In₃Ga₃N₂As₄ in #8
functional: HSE06
calculated energy of the lowest unoccupied state relative to the highest occupied state: 0.029 eV

MgCdO₂ in #59, (0 1 0) facet, 4.5 Å film
functional: r2SCAN+D3(BJ)
VBM depth below vacuum: 5.12 eV